{"compound": "ZnO in the flat-layer P6_3/mmc-type hexagonal structure (planarity imposed), 8.33% of cation sites occupied by Ca", "system": "film constrained in plane to the (0001) net of the wurtzite phase, equibiaxial strain +1%, alloy modeled by one Zn44Ca4O48 SQS", "method": "HSE06 on r²SCAN+rVV10 geometries", "remark": "not checked against measurements", "highest filled level relative to the wurtzite film's (aligned at the anions) [eV]": 0.10, "lowest empty level relative to the wurtzite film's (aligned at the anions) [eV]": 0.41}